DFT results

Formula & Symmetry & Method & Remark & Energy of mixing from NaCl and NaBr in the Fm-3m structure [meV/atom] \\
\hline
Na4BrCl3 & Pm-3m & DFT (PBE) & doubtful: it includes the strain energy of another functional's geometry & 9.436 \\